Calculated properties

r2SCAN gives a vanadium atom occupying a Cr lattice site in CrPdPtRh (P4mm, no. 99) (1 out of 8) a density of electronic states g(E) within roughly 0.4 eV on either side of the Fermi level of 0.799 states/eV per atom, a spin polarization around the Fermi energy of 1.92 %, a net spin magnetic moment per cell of 2.53 μ_B and a largest atomic spin magnetic moment of 2.761 μ_B.

HSE06 gives Rh3Sn4 (R-3m) a density of electronic states g(E) within roughly 0.4 eV on either side of the Fermi level of 0.353 states/eV per atom.